[r²SCAN on HSE06 geometries] HfZrO4 [Pc], Cr on Hf's site, polar orthorhombic phase, Hf and Zr in alternate (001) planes, charge 0, spin 1, about C1 symmetry, nucleus: Zr with 7 O at 2.04 to 2.33 Å, 3.34 Å from the atom with the most spin (remark: hardly checked against measurements for such a metal; the isotropic part lacks core polarization; in a test radical the isotropic part was over 25% off the all-electron value): ⁹¹Zr anisotropic hyperfine coupling constant b (A∥ = a + 2b) = -0.51 MHz
[HSE06] monoclinic ZrO2, Tc_Zr center, charge -3, spin 1, about C1 symmetry, nucleus: Zr with 7 O at 2.05 to 2.29 Å, 3.19 Å from the atom with the most spin (remark: hardly checked against measurements for such a metal; this charge is never the stable one; the ground state is unsure; the isotropic part lacks core polarization): ⁹¹Zr anisotropic hyperfine coupling constant b (A∥ = a + 2b) = 0.35 MHz